Simulation summary

Calculations on CH3CCHCCH2 adsorbed on Al/Ni-terminated NiAl(110) with rev-vdW-DF2 yield a shortest C–Ni bond length between adsorbate and surface of 2.07 Å, a shortest C–Al bond length between adsorbate and surface of 1.97 Å and a d_max(C-C) within the adsorbate of 1.52 Å.

With rev-vdW-DF2, we obtain for CH₃CH₂CH₂C on Ni(111) a shortest C–Ni bond length between adsorbate and surface of 1.85 Å and a d_max(C-C) within the adsorbate of 1.54 Å.

Calculations on CH₃N(CH)CHCHN(CH₂)CH₂ adsorbed on Ni-terminated δ-Ni₂Si(100) (axes b < a < c) with rev-vdW-DF2 yield a shortest C–Ni bond length between adsorbate and surface of 1.86 Å, a longest C–N bond in the adsorbed species of 1.47 Å and a C–C bond length in the adsorbate of 1.42 Å.

With r2SCAN+rVV10, we obtain for acetylacetone (enol) adsorbed on bare NiSi(010), in the setting Pnma, whose b is the shortest axis (undissociated, 0.89 molecules/nm²) (remark: the thin slab distorts; the surface is metastable, as it has a lower form) a shortest bond from adsorbate C to surface Ni of 2.16 Å, a shortest bond from adsorbate C to surface Si of 1.97 Å and a shortest bond from adsorbate O to surface Si of 1.80 Å.